r²SCAN predicts that tetragonal ScMnPd14 in P4/mmm has an average QTAIM charge of Sc of 1.66 e, an average QTAIM charge of Mn of 0.98 e and an average QTAIM charge of Pd of -0.19 e. r²SCAN gives Y2Ni3 in Cmce an average QTAIM charge of Y of 1.50 e and an average QTAIM charge of Ni of -1.00 e. r²SCAN gives Mg5Bi in R32 an average QTAIM charge of Mg of 0.51 e and an average QTAIM charge of Bi of -2.57 e. r²SCAN gives cubic NbRuCuSn in F-43m an average QTAIM charge of Nb of 1.11 e, an average QTAIM charge of Ru of -1.11 e, an average QTAIM charge of Cu of -0.15 e and an average QTAIM charge of Sn of 0.15 e. r²SCAN gives cubic Zn4B6O13 in I-43m an average QTAIM charge of Zn of 1.36 e, an average QTAIM charge of B of 2.44 e and an average QTAIM charge of O of -1.55 e. r2SCAN+rVV10 gives monoclinic CsIn4Cl5 in C2/m an average QTAIM charge of Cs of 0.85 e, an average QTAIM charge of In of 0.77 e and an average QTAIM charge of Cl of -0.79 e. r2SCAN+rVV10 predicts that triclinic C10H10F6N2PPd in P-1 has an average QTAIM charge of N of -1.35 e, an average QTAIM charge of H of 0.16 e, an average QTAIM charge of Pd of 0.47 e, an average QTAIM charge of C of 0.16 e, an average QTAIM charge of P of 4.00 e and an average QTAIM charge of F of -0.83 e. r²SCAN gives tetragonal CaB2C2 in I4/mcm an average QTAIM charge of Ca of 1.48 e, an average QTAIM charge of B of 1.86 e and an average QTAIM charge of C of -2.60 e.